First-principles data

At the r2SCAN+rVV10 level, the reaction Mo(PhEt)2 → MoC8H10* + C8H10* (Mo(PhEt)2 = bis(ethylbenzene)molybdenum) on bare Cu(111) surface (1.48 nm² cell) (remark: the saddle may be that of another motion) shows a Bader charge of the reacting Cu atom at the transition state of -0.09 e and a Bader charge of the reacting Mo atom at the transition state of 1.10 e.